{"formula": "NiAl(110)/CuBSe2(110) interface", "xc": "r2SCAN+rVV10", "minimum interfacial distance [Å]": 1.95, "interfacial dipole shift [eV]": 0.46}